Computed values

Within TPSSh, Tl$_2$Al$_2$Se$_3$S in Pm is found to have a computed smallest valence-to-conduction band gap at the same k-point of 3.161 eV and a median of the optical transition energies of 5.703 eV.

Within mBJ, ZnIn$_2$GeO$_6$ in R3 (-0.8% axial strain in the [0001] direction) is found to have a computed smallest valence-to-conduction band gap at the same k-point of 3.579 eV.

Within GW (G0W0 from PBE), delafossite YCuO$_2$ in R$\bar{3}$m (+2.4% equibiaxial strain in (10$\bar{1}$0), other strain components zero) is found to have a computed smallest valence-to-conduction band gap at the same k-point of 3.900 eV.

Within LMBJ, Mg6Te5Se in C2/m is found to have a computed smallest valence-to-conduction band gap at the same k-point of 1.202 eV.

Mg3Al2SiO8 in Cm (+1% biaxial strain in the (010) plane) was studied in HLE16, where its computed smallest valence-to-conduction band gap at the same k-point equals 4.977 eV.

Within HSE06, Ba2LaTaO6 in R-3 (-0.75% uniaxial strain along [1-100]) is found to have a computed smallest valence-to-conduction band gap at the same k-point of 5.207 eV, an E$_{strained}$ − E$_{unstrained}$ of -0.582 meV/atom and a stress along the uniaxial loading direction (positive for tension) of 0.165 GPa.

Within EV93, Cd$_2$Hg$_3$ZnS$_6$ in Cm (external pressure of 2 GPa) is found to have a computed smallest valence-to-conduction band gap at the same k-point of 0.939 eV.

Within GW (G0W0 from r²SCAN), Al2BAs3 in Imm2 (+1.5% shear strain between [001] and [100]) is found to have a computed smallest valence-to-conduction band gap at the same k-point of 1.829 eV.